Computed values

Formula; Space group; Functional; Y 4d PDOS per atom integrated over occupied states; Centre of gravity of the occupied Y 4d states with respect to the Fermi energy [eV]; Ru 4d PDOS per atom integrated over occupied states; Centre of gravity of the occupied Ru 4d states with respect to the Fermi energy [eV]; Ag 4d PDOS per atom integrated over occupied states; Centre of gravity of the occupied Ag 4d states with respect to the Fermi energy [eV]
Y₂RuAg₂; No. 139; r²SCAN; 2.1; -1.99; 7.5; -1.79; 9.8; -5.14